r2SCAN gives Ti5TaAl2C4 (#156) (+1.2% equibiaxial strain in (0001)) a density of states within about 0.4 eV of the Fermi level of 0.306 states/eV per atom, an energy relative to the unstrained cell of 4.510 meV/atom and a mean in-plane stress, positive in tension of 4.825 GPa.
PBE gives TaNbCN (P-6) (+0.75% biaxial strain in the (11-20) plane) a density of states within about 0.4 eV of the Fermi level of 0.360 states/eV per atom, an energy relative to the unstrained cell of 1.964 meV/atom and a mean in-plane stress, positive in tension of 3.796 GPa.